First-principles data

Calculations on CaPd3Al2 [P6/mmm, No. 191] with r2SCAN meta-GGA yield a resistivity–mean free path product along the worst axis of 53.0 ×10⁻¹⁶ Ω m².

With r2SCAN meta-GGA, we obtain for Ho8Rh5C12 [C2/m] (remark: 4f levels left out) a calculated electronic band gap of 0.00 eV.

With HSE06 hybrid DFT, we obtain for VSb3(PO4)6 [P1, No. 1] a calculated minimum vertical gap between the valence and conduction bands of 2.69 eV and a calculated SOC-corrected band gap of 2.70 eV.

Calculations on Gd3Pt2In3 [P-62m] with r2SCAN meta-GGA yield a resistivity–mean free path product along the worst axis of 37.8 ×10⁻¹⁶ Ω m².

With r2SCAN shifted to the HSE06 gap, we obtain for RaMg2H6 [P4/mmm, No. 123] a direct-transition absorption onset at α = 1 × 10⁴ cm⁻¹ of 4.27 eV, a calculated energy difference ΔE (absorption onset minus band gap) of 1.01 eV, a direct-transition absorption onset at α = 10 × 10⁴ cm⁻¹ of 5.53 eV, an α_direct at λ = 589 nm of 0.00 per μm and an ideal solar conversion efficiency of a 0.5 micron thick PV cell without phonon-assisted absorption of 0.0 %.

Calculations on Y2MnGe3 [Pmm2, No. 25] with r2SCAN meta-GGA yield a Mn atomic magnetic moment μ(Mn) of 3.48 Bohr magnetons.

Calculations on half-Heusler TiNiPb with r2SCAN meta-GGA yield an average Ti Bader charge of 1.38 e, an average Ni Bader charge of -0.93 e and an average Pb Bader charge of -0.45 e.

Calculations on Ca3Al5 [P6_3/mmc, No. 194] with r2SCAN meta-GGA yield a lightness in the CIE L*a*b* color space of 80, an a* (CIELAB colour) of -2, a CIELAB b* of 0.00 and a chroma C* of 2.

Calculations on Y4(Te4O10)(SO4)4 [P-1, No. 2] with r2SCAN meta-GGA yield an electron DOS effective mass of 3.4 m_0, a Nc at 300 K of 1.6e+20 per cm³, an energy difference between the first and second conduction bands of 0.59 eV, a hole eff. mass of 6.6 m_0, a mh* (DOS) of 6.5 m_0 and a 300 K effective density of valence-band states NV of 4.1e+20 per cm³.

Calculations on LaGeBi [Cmcm, No. 63] with r2SCAN+rVV10 yield a real part ε1 of the complex permittivity for 633 nm light of 2.6 and an absorptive part ε2 of the complex permittivity for 633 nm light of 14.

Calculations on SrNiZnGa [R3m, No. 160] with r2SCAN meta-GGA yield a formation energy of -0.35 eV per atom.

With r2SCAN+U, we obtain for ScVO3 [R-3, No. 148] a second-order elastic constant C11 of 327 GPa, a second-order elastic constant C12 of 178 GPa, a second-order elastic constant C13 of 134 GPa, a second-order elastic constant C33 of 291 GPa, a second-order elastic constant C44 of 87.9 GPa and a second-order elastic constant C14 of 8.1 GPa.

With r2SCAN meta-GGA, we obtain for Mg2In6Ga [C2/m, No. 12] a second-order elastic constant C11 of 58.1 GPa, a second-order elastic constant C12 of 40.8 GPa, a second-order elastic constant C13 of 42.1 GPa, a second-order elastic constant C22 of 50.2 GPa, a second-order elastic constant C23 of 44.1 GPa and a second-order elastic constant C33 of 50.9 GPa.

With r2SCAN+rVV10 shifted to the HSE06 gap, we obtain for RbAgSn2Br6 [R3, No. 146] a refractive index perpendicular to the c axis at 589 nm of 2.35 and a real part of the refractive index for E ∥ c at 589 nm of 2.36.

With r2SCAN meta-GGA, we obtain for Y2CuAl7 [P4mm, No. 99] a spectral position of the reflectivity minimum of 480 nm and a reflectivity at the dip wavelength of 59 %.

Calculations on CsCmW2O8 [C2/c, No. 15] with r2SCAN meta-GGA yield a W–O nearest-neighbor distance of 1.77 Å, a closest curium–oxygen separation of 2.38 Å and a Cs–O nearest-neighbor distance of 2.97 Å.

Calculations on Au3TaSe4 [P-43m] with r2SCAN+rVV10 shifted to the HSE06 gap yield an α_direct at λ = 589 nm of 4.8 per μm and an ideal solar conversion efficiency of a 0.5 micron thick PV cell without phonon-assisted absorption of 17.9 %.

Calculations on C13H32Br2N2O2 [P1] with r2SCAN+rVV10 yield a band gap pressure coefficient of 286 meV/GPa, a calculated band gap volume deformation potential of -3.23 eV, a calculated change in the smallest direct energy gap per unit volumetric strain of -3.15 eV and a bulk modulus under hydrostatic loading of 11.3 GPa.

With r2SCAN meta-GGA, we obtain for YHf2Cu6 [P6/mmm] a zz component of the Y electric-field-gradient tensor in its principal axis system of 9.68 ×10²¹ V/m², a quadrupole asymmetry parameter for yttrium of 0.00, a zz component of the Hf electric-field-gradient tensor in its principal axis system of -2.93 ×10²¹ V/m², a quadrupole asymmetry parameter for hafnium of 0.00, a size of the Hf NMR quadrupolar coupling CQ of 239 MHz and a maximum hafnium nuclear quadrupole resonance (NQR) frequency of 51.2 MHz.

With r2SCAN+U shifted to the HSE06 gap, we obtain for Ba3Ti2MoO9 [C2/m] a calculated energy difference ΔE (absorption onset minus band gap) of 1.38 eV, a direct-transition absorption onset at α = 10 × 10⁴ cm⁻¹ of 2.22 eV, an α_direct at λ = 589 nm of 0.26 per μm and an ideal solar conversion efficiency of a 0.5 micron thick PV cell without phonon-assisted absorption of 5.8 %.

With r2SCAN meta-GGA, we obtain for Li2Sn5 [P4/mbm] an incompressibility of 47 GPa.

Calculations on Pd3AgB [Amm2, No. 38] with r2SCAN meta-GGA yield a lightness in the CIE L*a*b* color space of 78, an a* (CIELAB colour) of -1, a CIELAB b* of 6 and a chroma C* of 6.

Calculations on MnB12H12 [C2/m, No. 12] with r2SCAN+rVV10 yield a total magnetic moment per atom of 0.00 μB per atom.

With r2SCAN+U+rVV10 shifted to the HSE06 gap, we obtain for Cr3SBr4Cl3 [P3m1, No. 156] a refractive index in the long-wavelength limit of 2.22, an optical dielectric constant of 4.91, a n at 589 nm of 2.37, a static electronic birefringence of 0.131, a birefringence (λ = 589 nm) of 0.176 and an Abbe number Vd of 8.3.